Simulation summary

crystal & system & theory & remark & change in the vacuum level from the unmodified surface, with potentials aligned deep in the slab [eV] \\
\hline
I/InP(110) with 1.4 I atoms nm⁻² adsorbed on the originally clean surface & 1.47 nm² supercell & r2SCAN+rVV10 & this method missed its lab check on level shifts & 0.31 \\
diamond(111), with one H on each top C atom, after adsorbing 13.7 H per nm² & 0.88 nm² supercell & rev-vdW-DF2//r2SCAN+rVV10 & a rebuilt layer, which a real surface needn't reach; r2SCAN+rVV10 missed its lab check on level shifts & -0.10 \\